The band of the Si-H stretch of SiH bonded to three Si (2 modes per cell) at the reacting site before the step Si-H* + HfCp(NMe2)3 → Si-Hf(C5H5)(NMe2)2* + HNMe2 on H-passivated Si(100)-2×1 surface made up of H–Si–Si–H dimers (1.2 nm² cell) was studied in rev-vdW-DF2, where its harmonic freq. (intensity-weighted avg.) equals 2081 cm-1.

The band of the antisymmetric C-H stretch of CH3 bonded to Si (4 modes per cell) at the reacting site after the step O-H* + SiMe3(NMe2) → O-SiMe2(NMe2)* + CH4 on amorphous SiO2 slab bearing 4.1 OH per square nanometer of surface (1.5 nm² cell) was studied in rev-vdW-DF2 (remark: such values missed their lab check in r2SCAN+rVV10; one small patch, and a learned potential made the glass; the product may have lower forms), where its harmonic freq. (intensity-weighted avg.) equals 3024 cm-1.

The band of the twist of NH2 bonded to Hf and Si (one mode per cell) at the reacting site after the step N-H* + Hf(NMe2)4 → N-Hf(NMe2)3* + HNMe2 on β-Si3N4(0001) functionalized with NH2 at 6.0/nm² and NH at 6.0/nm² (1.5 nm² cell) was studied in r2SCAN+rVV10 (remark: such values missed their lab check in r2SCAN+rVV10; the product may have lower forms), where its vibrational frequency in the harmonic approximation equals 943 cm-1.